DFT results

MACE-MPA-0 (machine-learned potential) gives Zr2CSe MAX phase (P63/mmc) a polycrystalline shear modulus in the Voigt-Reuss-Hill approximation of 88.33 GPa, a polycrystalline Young's modulus (Hill) of 221.7 GPa, a C11 of 271.1 GPa, a C12 of 86.43 GPa, a C13 of 99.56 GPa and a C33 of 243.9 GPa.
MACE-MPA-0 (machine-learned potential) predicts that tetragonal Al2AsBi (P-4m2, No. 115) has a polycrystalline shear modulus in the Voigt-Reuss-Hill approximation of 20.43 GPa, a polycrystalline Young's modulus (Hill) of 54.08 GPa, a C11 of 76.13 GPa, a C12 of 28.73 GPa, a C13 of 43.47 GPa and a C33 of 80.36 GPa.
PET-OMat-S (machine-learned potential) predicts that trigonal MoWSi2C4 (P3m1, No. 156) (1/1 superlattice) has a polycrystalline shear modulus in the Voigt-Reuss-Hill approximation of 75.58 GPa, a polycrystalline Young's modulus (Hill) of 202.2 GPa and a frequency of the highest optical mode at Γ in the computed cell of 779.7 cm⁻¹.
PET-MAD-S 1.6 (machine-learned potential) predicts that trigonal Ti4AlInN2 (P-3m1, No. 164) (2/2 superlattice) has a polycrystalline shear modulus in the Voigt-Reuss-Hill approximation of 104.4 GPa, a polycrystalline Young's modulus (Hill) of 250.3 GPa, an isotropic Poisson ratio (VRH) of 0.198, a polycrystalline P-wave velocity of 7.143 km/s, a polycrystalline shear wave velocity of 4.381 km/s and a Debye temperature from elastic constants of 600.5 K.
MACE-MPA-0 (machine-learned potential) predicts that HfSn3Se4S4 (R3m) (1 + 1 superlattice) has a polycrystalline shear modulus in the Voigt-Reuss-Hill approximation of 20.26 GPa, a polycrystalline Young's modulus (Hill) of 50.06 GPa, a frequency of the highest optical mode at Γ in the computed cell of 297.6 cm⁻¹, an isotropic Poisson ratio (VRH) of 0.235, a polycrystalline P-wave velocity of 3.348 km/s and a polycrystalline shear wave velocity of 1.969 km/s.
EAM (force field) predicts that orthorhombic TiAlW4 (Cmme, No. 67) (2/2 superlattice) has a polycrystalline shear modulus in the Voigt-Reuss-Hill approximation of 79.90 GPa and a polycrystalline Young's modulus (Hill) of 208.1 GPa.
SevenNet-0+D3(BJ) (machine-learned potential) gives monoclinic CaCdCl4 (C2/m, No. 12) a polycrystalline shear modulus in the Voigt-Reuss-Hill approximation of 10.40 GPa, a polycrystalline Young's modulus (Hill) of 26.79 GPa and a frequency of the highest optical mode at Γ in the computed cell of 241.0 cm⁻¹.
PET-OMAD-S (machine-learned potential) gives orthorhombic TiPtSi2 (Pmn21, No. 31) a polycrystalline shear modulus in the Voigt-Reuss-Hill approximation of 53.64 GPa, a polycrystalline Young's modulus (Hill) of 144.2 GPa, a frequency of the highest optical mode at Γ in the computed cell of 395.1 cm⁻¹, an isotropic Poisson ratio (VRH) of 0.344, a polycrystalline P-wave velocity of 5.242 km/s and a polycrystalline shear wave velocity of 2.555 km/s.
SevenNet-l3i5 (machine-learned potential) gives trigonal ZrWN2 (P-3m1, No. 164) (1/1 superlattice) a polycrystalline shear modulus in the Voigt-Reuss-Hill approximation of 108.3 GPa, a polycrystalline Young's modulus (Hill) of 292.4 GPa and a frequency of the highest optical mode at Γ in the computed cell of 529.1 cm⁻¹.
r²SCAN gives tetragonal BaSrCl4 (P4/mmm, No. 123) (1/1 superlattice) a polycrystalline shear modulus in the Voigt-Reuss-Hill approximation of 13.87 GPa, a polycrystalline Young's modulus (Hill) of 36.74 GPa, an isotropic Poisson ratio (VRH) of 0.325, a polycrystalline P-wave velocity of 4.022 km/s, a polycrystalline shear wave velocity of 2.049 km/s and a Debye temperature from elastic constants of 218.2 K.
PET-OMAD-S (machine-learned potential) predicts that BaLaSi4 (P6/mmm) has a polycrystalline shear modulus in the Voigt-Reuss-Hill approximation of 29.13 GPa, a polycrystalline Young's modulus (Hill) of 75.37 GPa, a C11 of 90.15 GPa, a C12 of 59.48 GPa, a C13 of 37.08 GPa and a C33 of 101.7 GPa.
PET-OMat-S (machine-learned potential) predicts that hexagonal MgVP2 (P63/mmc, No. 194) has a polycrystalline shear modulus in the Voigt-Reuss-Hill approximation of 40.98 GPa, a polycrystalline Young's modulus (Hill) of 107.8 GPa, a C11 of 134.2 GPa, a C12 of 67.22 GPa, a C13 of 80.72 GPa and a C33 of 153.4 GPa.